Computed values

PBEsol ΔSCF on r2SCAN geometries gives a Zr atom (bonded to 3 N at 2.21 to 2.26 Å and 1 O at 2.35 Å; 0.2 Å from the defect's centre; in the electrode's outer plane that the polarization points towards) at a Ti vacancy (in the electrode's outer plane that the polarization points towards) in a stack of Hf0.5Zr0.5O2 (orthorhombic) between TiN(111) contacts (remark: atoms' shifts narrowly missed their lab check; one small model of the interface; atoms move off their sites; the stack's own moments are left out; the oxide's binding energies are probably too high) a difference of the Zr 3d binding energy from that of gaseous ZrF4 (the solid's counted from the Fermi level, and the gas's from the vacuum level) of -11.36 eV.